First-principles data

Formula  Space group  Case  Theory  Remark  Result
Zr3C2N  Immm  -  DFT-PBEsol  -  density of states within about 0.2 eV of the Fermi level 0.210 states/eV per atom
Nb8CuNi3  C2/m  -  DFT-r2SCAN  -  volume 15 Å³ per atom
K2SiAsP  Ima2  -1.6% uniaxial strain parallel to [001]  DFT-r2SCAN  -  volume 28 Å³ per atom
GaZn3Sr  I4mm  -  DFT (LDA)  doubtful: it includes the strain energy of another functional's geometry  formation energy -0.3 eV per atom
CoPt2W  Cmcm  at 6 gigapascals  DFT (LDA)  -  calculated band gap 0.0 eV
Co5GaC2  Immm  +0.5% biaxial strain in the (001) plane  DFT-HSE06  -  magnetic moment 0.2 μB per atom
Rh3YSi2  P6/mmm  -  AM05  -  formation energy -1.1 eV per atom
VSrSbO6  P-1  ordering with P-1 symmetry, 33% of pairs unlike  DFT-HSE06  -  median energy of the optical transitions 8.780 eV
Ga4Ir3Fe  Im-3m  -  DFT-r2SCAN  -  density of states within about 0.2 eV of the Fermi level 0.180 states/eV per atom
AlSc3O6  R3  -  GW (G0W0@r²SCAN)  -  onset of strong absorption (10 per μm) 7.045 eV; reflectance at 589 nm 9.856 %; refractive index at 589 nm 1.915; extinction coefficient at 589 nm 0.000; refractive index at 193 nm 2.323; extinction coefficient at 193 nm 0.000
WCoSb2  P63/mmc  -  DFT-HSE06  -  lowest optical phonon at the zone centre (negative if imaginary) 86.43 cm⁻¹
CsH5P2O8  P-1  -  GW (G0W0@r²SCAN)  -  calculated band gap 8.9 eV